[SevenNet-l3i5 (machine-learned potential)] Sr2HfTiO6 (space group P4mm): lowest zone-center optical phonon frequency (negative if imaginary) = -192.1 cm^-1